{"formula": "Ni", "sg": "Fm-3m", "case": "free-standing 3 nm thick (111) film, 15-layer slab at 300 K, current in the [10-1] direction", "xc": "RPBE on rescaled PBEsol geometries", "remark": "not checked against measurements", "ballistic conductance per unit width for a Fermi level shift of -0.2 eV [G₀/nm]": 58.8, "ballistic conductance per unit width for a Fermi level shift of -0.1 eV [G₀/nm]": 59.8, "ballistic conductance per unit width for a Fermi level shift of +0.1 eV [G₀/nm]": 62.2, "ballistic conductance per unit width for a Fermi level shift of +0.2 eV [G₀/nm]": 55.6}
{"formula": "Al(EtCp)Cl2 adsorbed on Al-terminated Ni2Al3(10-11)", "xc": "RPBE//rev-vdW-DF2", "remark": "the same calculation in rev-vdW-DF2 missed its lab check", "adsorption energy (negative values indicate binding) [eV]": -1.27, "formation energy ΔE_f with respect to solid aluminum and gaseous CH4, HCl and H2 [eV]": 4.64}
{"formula": "4H-SiC", "sg": "P63mc", "case": "C on Si's site next to N on C's site, 4H polytype, charge -1, on the Si site with 4 C at 1.88 to 1.89 Å and the C site with 4 Si at 1.88 to 1.90 Å", "xc": "r²SCAN", "C Bader charge averaged over 3 atoms located 4.3 Å from the center of the defect [e]": -2.76, "Bader charge on a single C atom at 5.2 Å from the defect centre [e]": -2.73}
{"formula": "gas-phase ion-pair formation e⁻ + SbH(NEtMe)2 → Sb(NEtMe)2⁺ + H⁻ + e⁻", "xc": "B2GP-PLYP-D3(BJ)//ωB97X-D3(BJ)", "remark": "not checked against measurements", "thermochemical onset at 0 K [eV]": 7.88}
{"formula": "the gas-phase dissociative ionization e⁻ + MnCp(CO)2(NH3) → MnCp(CO)(NH3)⁺ + CO + 2 e⁻", "xc": "PBE0-D3(BJ)//ωB97X-D3(BJ)", "remark": "not checked against measurements; a ground state's spin is unsure", "thermochemical onset at 0 K [eV]": 6.94}
{"formula": "MgO", "case": "Na–vacancy complex (Na_Mg–Vac_Mg), charge -1, spin 1, about C2v symmetry, nucleus: O with 4 Mg at 2.02 to 2.17 Å and 1 Na at 2.25 Å, with the most spin, mean of 2 alike", "xc": "DD-PBE0 on HSE06 geometries", "¹⁷O isotropic hyperfine coupling constant [MHz]": -23.2, "anisotropic ¹⁷O hyperfine coupling constant b (A∥ = a + 2b) [MHz]": -62.7, "electric quadrupole interaction constant eQV_zz/h of O-17 [MHz]": -16.4, "spin-up minus spin-down electron count in the atom's Voronoi cell [electrons]": 0.854}
{"formula": "SiH3CH3* → SiH2CH3* + H* on Cl-precovered, Si-terminated TaSi2(10-12) (9.2 Cl/nm²)", "case": "1.53 nm² surface supercell", "xc": "harmonic transition-state theory on RPBE//rev-vdW-DF2", "remark": "the layer has a lower arrangement that the search missed; the surface itself rearranges; the layer rearranges into a higher form than its reference, and a lower one may exist; may include a further rebuilding of the surface; the layer is metastable", "log10(reaction probability per collision from the gas) at 300 °C, site blocking by the layer ignored": -22.1}
{"formula": "α-quartz SiO2", "sg": "P3_221", "case": "As–S complex (As_Si–S_O), energetically preferred configuration in each charge state", "xc": "r²SCAN", "remark": "not checked against measurements", "E(-/0) - E_VBM [eV]": 3.39, "pressure coefficient of the (0/-1) transition level relative to the valence band maximum [meV/GPa]": 33, "shift per unit pressure of the (0/-1) trap depth measured from the conduction band edge, E_C − E_T [meV/GPa]": 60}
{"formula": "reaction Ru(Me-amd)2(CO)2* → Ru(CH3NC(CH3)NCH2)(Me-amd)(CO)2* + H* on Ru(0001) precovered with 1.9 Me-amd per nm²", "case": "1.59 nm² cell, Me-amd: N,N'-dimethylacetamidinate", "xc": "r²SCAN+rVV10//rev-vdW-DF2", "remark": "the same calculation in rev-vdW-DF2 missed its lab check on clean surfaces' barriers; the clean surface was searched harder than the layer", "E_TS(covered) − E_TS(clean), both relative to the gas phase [eV]": 1.30}
{"formula": "interstitial O near the interface of amorphous HfO2 on amorphous Al2O3", "case": "4.4 Å into the amorphous HfO2 from interface 2, bonded to 1 Hf + 2 O at charge +2, bonded to 3 Hf at charge -2", "xc": "HSE", "remark": "one site in one model; not converged with the cell's size; this method missed its lab check; includes rebonding", "mass-weighted structural difference between the equilibrium geometries in charge states 0 and -2 [amu^½ Å]": 25.5}
{"formula": "the reaction CH3CH2I* → CH2CH2I* + H* on Rh(111) precovered with 1.9 (Cp) per nm²", "case": "1.57 nm² cell", "xc": "harmonic transition-state theory on rev-vdW-DF2", "remark": "this method missed its lab check on clean surfaces' barriers; only an estimate, as no saddle converged; further bonds break past the saddle", "log10(k_1/s⁻¹), forward step, T = 200 °C": 5.7, "log10(k_1/s⁻¹), forward step, T = 300 °C": 6.9, "log10(k_1/s⁻¹), forward step, T = 400 °C": 7.7}
{"formula": "alpha-Al2O3", "sg": "R-3c", "case": "Ge substitutional on Al, μ_tot(q = +1) = 0 μB, μ_tot(q = 0) = 1 μB", "xc": "DD-r²SCAN", "remark": "one charge is never the lowest (negative U); such values missed their lab check", "E_em^vert (e⁻ capture, initial q = +1) [eV]": 0.68, "vertical electron photoionization energy of the defect in charge state 0 [eV]": 5.19, "E_em for hole capture at q = 0 (vertical, if radiative) [eV]": 4.96, "E_abs for hole photoemission to the valence band from q = +1 (vertical) [eV]": 9.47}
{"formula": "C-type Y2O3", "case": "Cu substitutional on Y, charge -1, spin 1/2, on the Y site with 6 O at a mean 2.28 Å, about C1 symmetry, nucleus: Y with 6 O at 2.24 to 2.32 Å, 3.29 Å from the atom with the most spin", "xc": "r²SCAN on HSE06 geometries", "remark": "hardly checked against measurements for such a metal; the isotropic part lacks core polarization", "isotropic HFCC of ⁸⁹Y [MHz]": 1.65, "anisotropic ⁸⁹Y hyperfine parameter b (A∥ = a + 2b) [MHz]": -0.18}
{"formula": "the reaction HCOOH* → HCO* + OH* on Mo(110) precovered with 2.9 (CH3)3CN per nm²", "case": "1.75 nm² cell", "xc": "rev-vdW-DF2", "remark": "this method missed its lab check on clean surfaces' barriers; the clean surface's cell may differ in width", "E_TS(covered) − E_TS(clean), both relative to the gas phase [eV]": 0.49}
{"formula": "a-InGaZnO (In:Ga:Zn = 3:2:1)", "case": "Ga atom (bonded to 4 O; 2.36 Å from the defect) at interstitial H (charge -1; as a hydroxyl; nearest metals Ga at 2.4 Å, In at 2.5 Å, In at 2.8 Å, In at 3.0 Å and In at 3.6 Å)", "xc": "HSE06 on r²SCAN geometries", "remark": "such values missed their lab check; a learned potential made the glass; it may ionize in a larger cell; metals trap two of the electrons, and in HSE06 such forms are almost never as stable as charge +1", "⁷¹Ga NMR quadrupolar coupling parameter C_Q [MHz]": -20.4}
{"formula": "Si(100)-(2×1)-H phase with all dimers doubly occupied as H–Si–Si–H", "case": "band of the antisymmetric C-H stretch of CH3 bonded to Si (6 modes per cell) at the reacting site after the step Si-H* + SiMe3Cl → Si-SiMe3* + HCl, 1.2 nm² supercell", "xc": "GGA-PBEsol", "remark": "not checked against measurements; the product may have lower forms", "infrared intensity per cell for polarization perpendicular to the surface [km/mol]": 7.3}
{"formula": "bare Al(111) surface", "case": "N atom (bonded to 2 C and Hf; one of 2 alike) of intact adsorbed HfCp(NMe2)3, at a coverage of 0.91/nm²", "xc": "PBEsol ΔSCF on r²SCAN+rVV10 geometries", "remark": "not checked against measurements; the hole is probably overscreened in this small cell; a charge-transfer final state, so the main line may lie higher", "core-level N 1s binding-energy shift (relative to N bonded to 2 C and Hf in gaseous HfCp(NMe2)3, a mean over 3 such atoms, after adding the adsorbate-free surface's work function) [eV]": 0.46}
{"formula": "the reaction Ti(N(CH3)2)2Cl2* + Si* → Ti(N(CH3)2)2Cl* + SiCl* on Si-terminated C49-TiSi2(021) (axes a < c < b)", "xc": "optB88-vdW//rev-vdW-DF2", "remark": "the same calculation in rev-vdW-DF2 missed its lab check", "energy barrier measured from the isolated adsorbed reactants [eV]": 0.58}
{"formula": "S-for-anion substituted Pca21 Hf0.5Zr0.5O2, 6.25% of the anion sites", "case": "zero stress, single Hf16Zr16O60S4 SQS, homogeneous polarization switching via Pbcm, O ions crossing the cation planes", "xc": "LDA", "remark": "not checked against measurements", "ferroelectric switching barrier [meV per formula unit]": 69.8, "energy difference between the reversed and initial states at fixed dopant positions [meV per formula unit]": 2.0, "ferroelectric polarization P_s along c, half of the total reversal 2P_s [μC cm⁻²]": 53.4}
{"formula": "bixbyite In2O3", "sg": "Ia-3", "case": "C–Mo complex (C_O–Mo_In), defect charge +3, at the In position coordinated by 6 oxygen atoms at 2.18 Å", "xc": "r²SCAN", "Bader charge on a single O atom at 2.1 Å from the defect centre [e]": -1.26, "O Bader charge averaged over 2 atoms located 2.4 Å from the center of the defect [e]": -1.25, "Bader charge on a single O atom at 2.5 Å from the defect centre [e]": -1.22, "Bader charge on a single O atom at 2.6 Å from the defect centre [e]": -1.25, "Bader charge on a single In atom at 2.7 Å from the defect centre [e]": 1.88, "In Bader charge averaged over 2 atoms located 2.9 Å from the center of the defect [e]": 1.88}
{"formula": "rutile TiO2 with 2 La_Ti and 1 V_O per 16-f.u. cell", "case": "lowest in energy of the arrangements tried, relaxed to σ_ij = 0, P1 space group, indexed on the ideal rutile cell with a ≤ b", "xc": "r²SCAN+rVV10", "remark": "not checked against measurements; the rutile cell is partly reconstructed; the rutile cell can't hold a distortion that may lower it; another form of the cell is lower in this method", "largest absolute difference between a cell angle and 90° [°]": 4.3}
{"formula": "antipolar orthorhombic (Pbca) Hf0.5Zr0.5O2 with La on 12.5% of the cation sites and compensating vacancies on 3.12% of the O sites", "case": "clamped to the polar phase's (001) plane at 0% biaxial strain, in its own lowest orientation, one quasi-random Hf14Zr14La4O62 cell", "xc": "r²SCAN+rVV10", "mean Bader charge on La atoms [e]": 2.15, "mean Bader charge on Hf atoms [e]": 2.72, "mean Bader charge on Zr atoms [e]": 2.67, "mean Bader charge on O atoms [e]": -1.36}
{"formula": "wurtzite AlN", "sg": "P63mc", "case": "C on N's site next to Mg on Al's site, in its lowest form at each charge", "xc": "DD-r²SCAN", "remark": "the pair may not be bound; not checked against measurements", "ΔV_rel (q = -2, E_F = E_V) [Å^3]": 9.6, "Ω_rel for q = -2 with E_F at the conduction-band minimum [Å^3]": -4.4, "linear strain dependence of the formation energy under in-plane biaxial tension on (001), defect charge -2, Fermi level pinned at the valence band edge [meV/%]": -494, "∂E_form/∂ε for [100] uniaxial loading with free lateral relaxation, tensile strain positive, charge -2, Fermi energy at the VBM [meV/%]": -176}
{"formula": "thermal ALD of IrAl on Al/Ir-terminated IrAl(110) from Ir(C2H4)2Cp, then Al(CH3)2Cl, then H2", "case": "doses: 10 Pa for 2 s then 100 Pa for 10 s then 100 Pa for 10 s, with 5 s purges", "xc": "a mean-field microkinetic model on RPBE//rev-vdW-DF2 (worse than guessing on published processes)", "remark": "this model missed its lab check; the model has no sink for the precursor's carbon, so any that stays limits growth; no growth of IrAl, with solid C favoured; that may be false, as this functional puts deposition too far uphill; not yet steady", "net Al gain per ALD cycle at a substrate temperature of 300 °C [atoms/nm²]": 0.00}
{"formula": "fluorinated (-111) surface of monoclinic ZrO2 with 18.0 F atoms per nm²", "case": "ligand transfer F* + HCOOH → HCOO* + HF, which hands HCOO to a top Zr atom (originally bonded to 5 F and 3 O), surface unit cell of 1.33 nm²", "xc": "RPBE//r²SCAN+rVV10", "remark": "r2SCAN+rVV10 missed its lab check on barriers; the product has a lower form; the starting site has a lower form; the surface is metastable, as it has a lower form", "maximum energy climb along the path through desorption, from any state to a later one [eV]": 1.20}
{"formula": "a-GaZnO (Ga:Zn = 2:1)", "case": "Ga atom (bonded to 4 O; 3.74 Å from the defect) at an O vacancy holding one H (charge +1; as H on metal; the missing O was bonded to 2 Ga and 1 Zn; nearest metals Ga at 1.6 Å, Zn at 1.9 Å, Ga at 2.1 Å, Zn at 3.4 Å and Zn at 3.7 Å)", "xc": "r²SCAN", "remark": "such values missed their lab check; a learned potential made the glass", "⁷¹Ga NMR quadrupolar coupling parameter C_Q [MHz]": 13.0, "EFG asymmetry parameter η": 0.74}
{"formula": "gaseous GaC6H16NO in the saturated vapor over solid Ga2(C2H6NO)2(Et)4 (C2H6NO has SMILES NCC[O-])", "case": "molecular crystal, space group P21/c, 2 formula units per primitive cell, hypothetical packing copied from the Al analogue", "xc": "r²SCAN+rVV10//rev-vdW-DF2", "remark": "the same calculation in rev-vdW-DF2 missed its lab check on differences between like compounds; melting and decomposition are ignored; the molecule's bonding changes as it leaves the crystal", "vapour-phase mole fraction at the temperature where the vapour pressure reaches 1 Torr": 0.25}
{"formula": "C", "sg": "Fd-3m", "case": "F on C's site, charge -2, C1 symmetry, atom: the defect's F, with 1 C as neighbours", "xc": "HSE06 at r²SCAN's lattice", "Einstein frequency along the stiffest axis (all other atoms fixed) [1/cm]": 930}
{"formula": "[VO(C6H5O7)(OH)(H2O)]- in aqueous media", "case": "distorted octahedral, singlet, ligand bound by 1 alcohol O and 2 carboxyl O, protonated at carboxyl O; ligand, in any protonation state: citrate", "xc": "ωB97M-V/SMD//B3LYP-D4 with no outer waters", "Wiberg bond order between vanadium and the ligand's alcohol oxygen": 0.91, "min. WBI, V–O(ligand carboxyl)": 0.17, "V–O(ligand carboxyl) Wiberg bond order (max.)": 0.45, "V–oxo bond order (Wiberg)": 2.06, "WBI of the V–O(hydroxide) bond": 0.91, "V–OH₂ bond order (Wiberg)": 0.30}
{"formula": "W", "sg": "Im-3m", "case": "Ir migration by the vacancy mechanism, on W's site, paired with a vacancy of W", "xc": "PBEsol on r²SCAN geometries", "remark": "not checked against measurements", "migration barrier in all three dimensions [eV]": 1.67, "highest transition-state energy among the impurity hops, referenced to the ground-state impurity–vacancy complex [eV]": 1.16, "solute–vacancy binding enthalpy at 0 K (positive when the pair is bound) [eV]": 0.72}
{"formula": "perovskite BaTiO3/BaSnO3 (001) superlattice", "case": "1 and 1 cation planes in turn, stress-free, space group Amm2, pseudocubic axes a ≤ b", "xc": "GGA-PBEsol", "remark": "not checked against measurements", "lattice parameter a [Å]": 4.088, "lattice parameter b [Å]": 4.088, "unit cell parameter c [Å]": 4.018, "unit-cell volume per formula unit (V/Z) [Å^3]": 67.15, "average M–X–M angle between connected octahedra [°]": 175.0, "largest absolute difference between a cell angle and 90° [°]": 0.2}
{"formula": "Mg3CdTe4", "sg": "P-43m", "case": "Cr on Cd's site, an ordered alloy, with the pure elements as reservoirs", "xc": "HSE", "remark": "a hybrid suits this metal reservoir poorly; not checked against measurements", "formation energy with the Fermi level at midgap [eV]": 0.70, "favored charge state for the Fermi level at the gap center [e]": 0.00, "formation energy in the +1 charge state with the Fermi level at the valence band maximum [eV]": 0.42, "formation energy in the 0 charge state with the Fermi level at the valence band maximum [eV]": 0.70, "formation energy in the -1 charge state with the Fermi level at the valence band maximum [eV]": 2.57}